First-principles data

Compound & Symmetry & System & Method & Remark & Result \\
\hline
GaCoIrV & No. 216 & Au replacing Co, on 1 of 8 sublattice sites & r2SCAN+rVV10 & - & electronic DOS in a window of about ±0.4 eV centered on the Fermi energy 0.484 states/eV per atom; spin polarisation in the vicinity of the Fermi level 61.94 %; net spin magnetisation per cell 17.59 Bohr magnetons; maximum atom-resolved spin moment 1.698 Bohr magnetons \\
ordered AgInSe₀.₅Te₁.₅ & No. 5 & - & MS0 & doubtful: the gap is so narrow that the bands may be inverted & harmonic mean of the directional hole effective masses 0.084 m₀ \\
double perovskite CdBa₂TeO₆ & - & neutral missing O atom, 30-atom cell, chemical potentials of the pure elements & r2SCAN+D3(BJ) & - & energy of formation 3.82 eV \\
ordered Sn₀.₆Si₀.₃Ge₀.₁ & No. 44 & - & HSE06 & - & cell volume per atom 28.8 Å3/atom \\